First-principles data

- neutral complex [Ca(OH)2(H2O)6] in water, distorted dodecahedral, singlet: ωB97M-V/SMD//B3LYP-D4 with no outer waters Ca IAO atomic charge 1.77 e, mean net charge per inner-sphere water molecule in the intrinsic atomic orbital basis -0.05 e, average intrinsic atomic orbital (IAO) charge per OH ligand -0.73 e, max q_IAO(H) 0.426 e